Computed values

A neutral lithium interstitial in LiIrPb2O6 in No. 146 (30-atom cell, from the pure elements) was studied in DFT (r2SCAN), where its formation energy E_f equals -2.34 eV. A neutral hydrogen interstitial in LaYFe2CGe2 in No. 8 (28-atom cell, from the pure elements) was studied in DFT (PBEsol), where its formation energy E_f equals -0.25 eV. Within WC, a neutral O vacancy in BaMgO2 in P3121 (36-atom cell, from the pure elements) (remark: doubtful: it includes the strain energy of another functional's geometry) is found to have a formation energy E_f of 6.13 eV. A neutral hafnium vacancy in HfPd5Zn in No. 123 (28-atom cell, from the pure elements) was studied in PET-MAD-S 1.6 (machine-learned potential), where its formation energy E_f equals 5.10 eV. Within PET-OMat-S (machine-learned potential), a neutral Ti-on-Ni antisite (site 4 of 4) in TiNi9Sb2 in P4/mmm (48-atom cell, from the pure elements) is found to have a formation energy E_f of 0.18 eV. A neutral nickel vacancy (4-fold site) in CoNi5S8 in No. 119 (28-atom cell, from the pure elements) was studied in DFT (PBEsol), where its formation energy E_f equals 1.70 eV. Within r²SCAN+SOC, a neutral copper interstitial in CdHg2S3 in No. 5 (24-atom cell, from the pure elements) (remark: doubtful: it includes the strain energy of another functional's geometry) is found to have a formation energy E_f of 1.46 eV. A neutral lanthanum vacancy in La2AgBi in No. 123 (32-atom cell, from the pure elements) was studied in DFT (PBEsol), where its formation energy E_f equals 1.70 eV. Within DFT (r2SCAN), a neutral H interstitial in Sr2AgSn5 in I4mm (32-atom cell, from the pure elements) is found to have a formation energy E_f of 0.09 eV. Within hybrid DFT (HSE06), a neutral aluminum vacancy (site 4 of 4) in YZr3Al8 in No. 160 (36-atom cell, from the pure elements) (remark: doubtful: it includes the strain energy of another functional's geometry) is found to have a formation energy E_f of 2.27 eV. A neutral arsenic vacancy (site 3 of 5) in In7GaP3As5 in No. 1 (32-atom cell, from the pure elements) was studied in hybrid DFT (HSE06) (remark: doubtful: it includes the strain energy of another functional's geometry), where its formation energy E_f equals 2.95 eV. A neutral antimony antisite on the bismuth site in Y4Sb3Bi in No. 221 (32-atom cell, from the pure elements) was studied in DFT (PBEsol), where its formation energy E_f equals -0.53 eV. A neutral rhodium antisite on the zinc site in Rh4CuZnGa2 in No. 123 (32-atom cell, from the pure elements) was studied in PET-OMat-S (machine-learned potential), where its formation energy E_f equals 1.78 eV. A neutral germanium antisite on the selenium site (site 5 of 5) in Sn3Ge2Se10 in No. 164 (45-atom cell, from the pure elements) was studied in r²SCAN+rVV10 (remark: doubtful: it relaxed to a cell whose proportions differ from the given one's by over 8%), where its formation energy E_f equals 0.48 eV. A neutral titanium antisite on the niobium site in Zr2Ti3NbN6 in No. 156 (48-atom cell, from the pure elements) was studied in DFT (r2SCAN), where its formation energy E_f equals -1.63 eV. Within DFT (r2SCAN), a neutral gallium vacancy (site 2 of 5) in Ga5AlAs3Sb3 in No. 6 (24-atom cell, from the pure elements) (remark: doubtful) is found to have a formation energy E_f of 2.47 eV. A neutral Nb vacancy in Hf2NbAg in P4/mmm (32-atom cell, from the pure elements) was studied in DFT (r2SCAN), where its formation energy E_f equals 2.11 eV. Within DFT (r2SCAN), a neutral O vacancy (site 6 of 8) in Mg3Cd2Zn3O8 in P3m1 (64-atom cell, from the pure elements) is found to have a formation energy E_f of 4.31 eV. Within DFT-LDA, a neutral fluorine vacancy in HgGeF6 in No. 148 (32-atom cell, from the pure elements) (remark: doubtful: it includes the strain energy of another functional's geometry) is found to have a formation energy E_f of 3.96 eV. Within MACE-MPA-0 (machine-learned potential), a neutral silicon antisite on the gold site in Y2Ir3AuSi4 in No. 21 (40-atom cell, from the pure elements) is found to have a formation energy E_f of 0.51 eV. A neutral copper vacancy in Hf4PdCu in No. 65 (36-atom cell, from the pure elements) was studied in optPBE-vdW (remark: doubtful: it includes the strain energy of another functional's geometry), where its formation energy E_f equals 1.27 eV. A neutral tantalum vacancy in tantalum dioxyfluoride in No. 74 (32-atom cell, from the pure elements) was studied in DFT (r2SCAN), where its formation energy E_f equals 16.42 eV. Within DFT-LDA, a neutral selenium vacancy (site 3 of 3) in Ga4Se3S in No. 187 (48-atom cell, from the pure elements) (remark: doubtful: it includes the strain energy of another functional's geometry) is found to have a formation energy E_f of 2.87 eV. Within DFT (PBEsol), a neutral Hg vacancy (next to 2 S and 2 Te) in Cd2Hg2STe3 in P1 (32-atom cell, from the pure elements) is found to have a formation energy E_f of 1.82 eV.